{"compound": "Lu3Pt3InSn2 intermetallic", "space_group": "Amm2", "method": "PET-OMAD-S (machine-learned potential)", "bulk elastic modulus [GPa]": 114}
{"compound": "ordered NbAs0.25P0.75", "space_group": "C2", "method": "PET-MAD-S 1.6 (machine-learned potential)", "bulk elastic modulus [GPa]": 167}
{"compound": "Co3Ag3Cu3In2Pd", "space_group": "P3m1", "method": "MACE-MPA-0 (machine-learned potential)", "bulk elastic modulus [GPa]": 92}
{"compound": "Sc2ZnGeO6", "space_group": "R3", "method": "PBE", "bulk elastic modulus [GPa]": 109}
{"compound": "Y2PN", "space_group": "P4/mmm", "method": "r2SCAN", "bulk elastic modulus [GPa]": 111}
{"compound": "Ir3Pd", "space_group": "Pm-3m", "method": "PET-OMat-S (machine-learned potential)", "bulk elastic modulus [GPa]": 286}
{"compound": "NiRu3Al4 intermetallic", "space_group": "Im-3m", "method": "PBEsol", "bulk elastic modulus [GPa]": 208}
{"compound": "Zn6SeSTe4", "space_group": "C222", "method": "PET-OMAD-S (machine-learned potential)", "bulk elastic modulus [GPa]": 55}